{"compound": "MgZr2Cu", "space_group": "P4mm", "method": "r2SCAN, from the optical spectrum", "plasma frequency ωp of the free electrons [eV]": 3.82}
{"compound": "U2NiGe2", "space_group": "C2/m", "method": "r2SCAN, from the optical spectrum", "plasma frequency ωp of the free electrons [eV]": 1.19}
{"compound": "Ba4SI3", "space_group": "R-3m", "method": "r2SCAN+rVV10, from the optical spectrum", "plasma frequency ωp of the free electrons [eV]": 3.27}
{"compound": "CsRb2Au7", "space_group": "Amm2", "method": "r2SCAN, from the optical spectrum", "plasma frequency ωp of the free electrons [eV]": 3.18}
{"compound": "Nb5Rh", "space_group": "C2/m", "method": "r2SCAN, from the optical spectrum", "plasma frequency ωp of the free electrons [eV]": 4.99}
{"compound": "Nb4GaC3", "space_group": "P63/mmc", "method": "r2SCAN+rVV10, from the optical spectrum", "plasma frequency ωp of the free electrons [eV]": 3.50}
{"compound": "MnFe2Co3", "space_group": "P-3m1", "method": "r2SCAN, from the optical spectrum", "plasma frequency ωp of the free electrons [eV]": 4.41}
{"compound": "Mn3CoSi4", "space_group": "R3", "method": "r2SCAN, from the optical spectrum", "plasma frequency ωp of the free electrons [eV]": 1.96}
{"compound": "La2Au", "space_group": "Pnma", "method": "r2SCAN+D4, from the optical spectrum", "plasma frequency ωp of the free electrons [eV]": 2.82}
{"compound": "CoCu3Al6", "space_group": "P3m1", "method": "r2SCAN, from the optical spectrum", "plasma frequency ωp of the free electrons [eV]": 4.91}
{"compound": "AgTe3", "space_group": "Im-3m", "method": "r2SCAN+rVV10, from the optical spectrum", "plasma frequency ωp of the free electrons [eV]": 6.81}
{"compound": "1T-palladium disulfide", "space_group": "P-3m1", "method": "r2SCAN, from the optical spectrum", "plasma frequency ωp of the free electrons [eV]": 3.08}
{"compound": "LiNd2S3", "space_group": "C2/m", "method": "r2SCAN, from the optical spectrum", "plasma frequency ωp of the free electrons [eV]": 3.68}
{"compound": "V3Te", "space_group": "Pm-3n", "system": "wavelength: 790, thickness: 10", "method": "r2SCAN, from the optical spectrum", "plasma frequency ωp of the free electrons [eV]": 3.78}
{"compound": "Heusler Cu2HfAl", "method": "r2SCAN, from the optical spectrum", "plasma frequency ωp of the free electrons [eV]": 5.82}
{"compound": "Th4AlGe", "space_group": "I422", "method": "r2SCAN+rVV10, from the optical spectrum", "plasma frequency ωp of the free electrons [eV]": 4.10}
{"compound": "CaRuGe", "space_group": "P4/nmm", "method": "r2SCAN, from the optical spectrum", "plasma frequency ωp of the free electrons [eV]": 2.21}
{"compound": "Ta3P", "space_group": "P42/n", "method": "r2SCAN, from the optical spectrum", "plasma frequency ωp of the free electrons [eV]": 2.25}
{"compound": "kappa-Hf9W4S", "method": "r2SCAN, from the optical spectrum", "plasma frequency ωp of the free electrons [eV]": 2.09}
{"compound": "Hf9W4Co", "space_group": "P63/mmc", "method": "r2SCAN, from the optical spectrum", "plasma frequency ωp of the free electrons [eV]": 1.93}
{"compound": "Ti5Ge3", "space_group": "P63/mcm", "method": "r2SCAN, from the optical spectrum", "plasma frequency ωp of the free electrons [eV]": 2.40}
{"compound": "sodium thallide (NaTl)", "space_group": "Cmcm", "method": "r2SCAN, from the optical spectrum", "plasma frequency ωp of the free electrons [eV]": 5.21}
{"compound": "Hf4ZrN4", "space_group": "I4/m", "method": "r2SCAN, from the optical spectrum", "plasma frequency ωp of the free electrons [eV]": 4.55}
{"compound": "HfMoN", "space_group": "P4/nmm", "method": "r2SCAN, from the optical spectrum", "plasma frequency ωp of the free electrons [eV]": 4.97}